Computed values

[rev-vdW-DF2] reaction MoH2Cp2* → MoHCp2* + H* on Mo(110) precovered with 4.6 NH per nm², 1.75 nm² cell (remark: this method missed its lab check on clean surfaces' barriers): activation energy (Ea) relative to the adsorbed reactant state = 0.18 eV, apparent activation barrier, referenced to the gas-phase reactant = -3.67 eV